Simulation summary

crystal  system  method  remark  result
Nb + La system (two neutral atoms in free space)  lowest-energy electronic solution found, head-on encounter, energy as ECM  scalar-relativistic LDA  not checked against measurements  classical turning point at 1 eV 1.786 Å; classical turning point at 3 eV 1.738 Å; classical turning point at 10 eV 1.628 Å; classical turning point at 30 eV 1.457 Å; classical turning point at 100 eV 1.211 Å; classical turning point at 300 eV 0.962 Å
an isolated pair of neutral Cl and Tl atoms  lowest electronic state found, head-on collision, by centre-of-mass energy  scalar-relativistic PBE0  not checked against measurements  classical turning point at 300 eV 0.858 Å; classical turning point at 1000 eV 0.619 Å; classical turning point at 3000 eV 0.4331 Å
Mn + Se system (two neutral atoms in free space)  lowest-energy electronic solution found, head-on encounter, energy as ECM  scalar-relativistic PBE0  not checked against measurements  classical turning point at 1 eV 1.714 Å; classical turning point at 3 eV 1.641 Å; classical turning point at 10 eV 1.484 Å; classical turning point at 30 eV 1.274 Å; classical turning point at 100 eV 1.015 Å; classical turning point at 300 eV 0.788 Å
C + Re system (two neutral atoms in free space)  lowest-energy electronic solution found, head-on encounter, energy as ECM  scalar-relativistic r2SCAN  not checked against measurements  classical turning point at 300 eV 0.641 Å; classical turning point at 1000 eV 0.4405 Å; classical turning point at 3000 eV 0.2932 Å
an isolated pair of neutral Ni and Pb atoms  lowest electronic state found, head-on collision, by centre-of-mass energy  scalar-relativistic LDA  not checked against measurements  classical turning point at 300 eV 0.900 Å; classical turning point at 1000 eV 0.666 Å; classical turning point at 3000 eV 0.4901 Å
F + Nb system (two neutral atoms in free space)  lowest-energy electronic solution found, head-on encounter, energy as ECM  scalar-relativistic Hartree-Fock  not checked against measurements  classical turning point at 1 eV 1.462 Å; classical turning point at 3 eV 1.405 Å; classical turning point at 10 eV 1.273 Å; classical turning point at 30 eV 1.088 Å; classical turning point at 100 eV 0.857 Å; classical turning point at 300 eV 0.661 Å
an isolated pair of neutral Ar and Ba atoms  lowest electronic state found, head-on collision, by centre-of-mass energy  scalar-relativistic ωB97M-V  not checked against measurements  classical turning point at 1000 eV 0.600 Å; classical turning point at 3000 eV 0.4089 Å
P + Pt system (two neutral atoms in free space)  lowest-energy electronic solution found, head-on encounter, energy as ECM  scalar-relativistic r2SCAN  not checked against measurements; lacks spin-orbit coupling, which matters here  classical turning point at 1 eV 1.612 Å; classical turning point at 3 eV 1.561 Å; classical turning point at 10 eV 1.445 Å; classical turning point at 30 eV 1.275 Å; classical turning point at 100 eV 1.042 Å
K + I system (two neutral atoms in free space)  lowest-energy electronic solution found, head-on encounter, energy as ECM  scalar-relativistic Hartree-Fock  not checked against measurements  classical turning point at 1000 eV 0.607 Å; classical turning point at 3000 eV 0.4116 Å
an isolated pair of neutral Ar and Rb atoms  lowest electronic state found, head-on collision, by centre-of-mass energy  scalar-relativistic PBE0  not checked against measurements  classical turning point at 1000 eV 0.540 Å; classical turning point at 3000 eV 0.3661 Å
Se + Xe system (two neutral atoms in free space)  lowest-energy electronic solution found, head-on encounter, energy as ECM  scalar-relativistic ωB97M-V  not checked against measurements  classical turning point at 1 eV 2.353 Å; classical turning point at 3 eV 2.075 Å; classical turning point at 10 eV 1.796 Å; classical turning point at 30 eV 1.527 Å; classical turning point at 100 eV 1.211 Å; classical turning point at 300 eV 0.934 Å
Sc + Se system (two neutral atoms in free space)  lowest-energy electronic solution found, head-on encounter, energy as ECM  scalar-relativistic Hartree-Fock  not checked against measurements  classical turning point at 1000 eV 0.539 Å; classical turning point at 3000 eV 0.373 Å
an isolated pair of neutral Si and Pd atoms  lowest electronic state found, head-on collision, by centre-of-mass energy  scalar-relativistic PBE0  not checked against measurements  classical turning point at 1 eV 1.640 Å; classical turning point at 3 eV 1.570 Å; classical turning point at 10 eV 1.425 Å; classical turning point at 30 eV 1.232 Å; classical turning point at 100 eV 0.996 Å; classical turning point at 300 eV 0.770 Å
Ne + Tl system (two neutral atoms in free space)  lowest-energy electronic solution found, head-on encounter, energy as ECM  scalar-relativistic LDA  not checked against measurements  classical turning point at 300 eV 0.762 Å; classical turning point at 1000 eV 0.536 Å; classical turning point at 3000 eV 0.366 Å
an isolated pair of neutral Na and Mn atoms  lowest electronic state found, head-on collision, by centre-of-mass energy  scalar-relativistic CCSD(T)  not checked against measurements  classical turning point at 3000 eV 0.2655 Å
Li + Ca system (two neutral atoms in free space)  lowest-energy electronic solution found, head-on encounter, energy as ECM  scalar-relativistic r2SCAN  not checked against measurements  classical turning point at 1000 eV 0.248 Å; classical turning point at 3000 eV 0.1319 Å
S + Nb system (two neutral atoms in free space)  lowest-energy electronic solution found, head-on encounter, energy as ECM  scalar-relativistic ωB97M-V  not checked against measurements  classical turning point at 1 eV 1.643 Å; classical turning point at 3 eV 1.593 Å; classical turning point at 10 eV 1.471 Å; classical turning point at 30 eV 1.284 Å; classical turning point at 100 eV 1.027 Å; classical turning point at 300 eV 0.783 Å
Cr + Re system (two neutral atoms in free space)  lowest-energy electronic solution found, head-on encounter, energy as ECM  scalar-relativistic PBE0  not checked against measurements; lacks spin-orbit coupling, which matters here  classical turning point at 1 eV 1.713 Å; classical turning point at 3 eV 1.594 Å; classical turning point at 10 eV 1.429 Å; classical turning point at 30 eV 1.254 Å; classical turning point at 100 eV 1.040 Å
P + Cr system (two neutral atoms in free space)  lowest-energy electronic solution found, head-on encounter, energy as ECM  scalar-relativistic Hartree-Fock  not checked against measurements  classical turning point at 1 eV 1.973 Å; classical turning point at 3 eV 1.784 Å; classical turning point at 10 eV 1.502 Å; classical turning point at 30 eV 1.199 Å; classical turning point at 100 eV 0.918 Å; classical turning point at 300 eV 0.691 Å
Ca + Pd system (two neutral atoms in free space)  lowest-energy electronic solution found, head-on encounter, energy as ECM  scalar-relativistic Hartree-Fock  not checked against measurements  classical turning point at 3000 eV 0.4008 Å
Nb + I system (two neutral atoms in free space)  lowest-energy electronic solution found, head-on encounter, energy as ECM  scalar-relativistic ωB97M-V  not checked against measurements  classical turning point at 1 eV 2.045 Å; classical turning point at 3 eV 1.961 Å; classical turning point at 10 eV 1.783 Å; classical turning point at 30 eV 1.553 Å; classical turning point at 100 eV 1.251 Å; classical turning point at 300 eV 0.969 Å
an isolated pair of neutral Cl and Os atoms  lowest electronic state found, head-on collision, by centre-of-mass energy  scalar-relativistic LDA  not checked against measurements; lacks spin-orbit coupling, which matters here  classical turning point at 1 eV 1.634 Å; classical turning point at 3 eV 1.582 Å; classical turning point at 10 eV 1.462 Å; classical turning point at 30 eV 1.283 Å; classical turning point at 100 eV 1.048 Å
an isolated pair of neutral F and In atoms  lowest electronic state found, head-on collision, by centre-of-mass energy  scalar-relativistic r2SCAN  not checked against measurements  classical turning point at 1 eV 1.470 Å; classical turning point at 3 eV 1.426 Å; classical turning point at 10 eV 1.321 Å; classical turning point at 30 eV 1.163 Å; classical turning point at 100 eV 0.924 Å; classical turning point at 300 eV 0.693 Å
Cr + Ni system (two neutral atoms in free space)  lowest-energy electronic solution found, head-on encounter, energy as ECM  scalar-relativistic Hartree-Fock  not checked against measurements  classical turning point at 3000 eV 0.3598 Å
an isolated pair of neutral Ti and Tl atoms  lowest electronic state found, head-on collision, by centre-of-mass energy  scalar-relativistic LDA  not checked against measurements; lacks spin-orbit coupling, which matters here  classical turning point at 1 eV 2.022 Å; classical turning point at 3 eV 1.906 Å; classical turning point at 10 eV 1.688 Å; classical turning point at 30 eV 1.431 Å; classical turning point at 100 eV 1.136 Å
Ne + Rh system (two neutral atoms in free space)  lowest-energy electronic solution found, head-on encounter, energy as ECM  scalar-relativistic Hartree-Fock  not checked against measurements  classical turning point at 1 eV 2.073 Å; classical turning point at 3 eV 1.771 Å; classical turning point at 10 eV 1.473 Å; classical turning point at 30 eV 1.209 Å; classical turning point at 100 eV 0.928 Å; classical turning point at 300 eV 0.689 Å
N + Y system (two neutral atoms in free space)  lowest-energy electronic solution found, head-on encounter, energy as ECM  scalar-relativistic r2SCAN  not checked against measurements  classical turning point at 1000 eV 0.4135 Å; classical turning point at 3000 eV 0.2659 Å
Cl + Pd system (two neutral atoms in free space)  lowest-energy electronic solution found, head-on encounter, energy as ECM  scalar-relativistic PBE0  not checked against measurements  classical turning point at 1 eV 1.709 Å; classical turning point at 3 eV 1.633 Å; classical turning point at 10 eV 1.473 Å; classical turning point at 30 eV 1.265 Å; classical turning point at 100 eV 1.011 Å; classical turning point at 300 eV 0.795 Å
Fe + Bi system (two neutral atoms in free space)  lowest-energy electronic solution found, head-on encounter, energy as ECM  scalar-relativistic Hartree-Fock  not checked against measurements  classical turning point at 1000 eV 0.666 Å; classical turning point at 3000 eV 0.4849 Å
Ba + Pb system (two neutral atoms in free space)  lowest-energy electronic solution found, head-on encounter, energy as ECM  scalar-relativistic LDA  not checked against measurements; lacks spin-orbit coupling, which matters here  classical turning point at 1 eV 2.312 Å; classical turning point at 3 eV 2.170 Å; classical turning point at 10 eV 1.932 Å; classical turning point at 30 eV 1.657 Å; classical turning point at 100 eV 1.331 Å
Al + Sn system (two neutral atoms in free space)  lowest-energy electronic solution found, head-on encounter, energy as ECM  scalar-relativistic r2SCAN  not checked against measurements  classical turning point at 1 eV 1.945 Å; classical turning point at 3 eV 1.817 Å; classical turning point at 10 eV 1.585 Å; classical turning point at 30 eV 1.310 Å; classical turning point at 100 eV 1.017 Å; classical turning point at 300 eV 0.783 Å
O + In system (two neutral atoms in free space)  lowest-energy electronic solution found, head-on encounter, energy as ECM  scalar-relativistic PBE0  not checked against measurements  classical turning point at 1000 eV 0.4634 Å; classical turning point at 3000 eV 0.2993 Å